Ge6SnTe8 (space group R-3), sheet, 1 layer
functional: N12
conduction band minimum below the vacuum level: 4.57 eV

RbBeCl₃ (rubidium beryllium chloride) (space group Cmc2₁), (010) face, 13.7 Å film
functional: WC
conduction band minimum below the vacuum level: 1.58 eV